Simulation summary

A sheet of GeSe (+1.5% biaxial strain in its plane) was studied in PET-OMat-S (machine-learned potential), where its minimum optical phonon frequency ω$_{min}$ at the Γ point (imaginary modes negative) equals 68.98 1/cm.